DFT results

[r2SCAN + SOC] D023 zirconium trialuminide (space group #139), D0_23 structure (remark: not checked against measurements): aa component of the squared intraband plasma frequency, (ħω_p,aa)² = 23.5 eV², c-axis Drude plasma energy squared = 12.5 eV²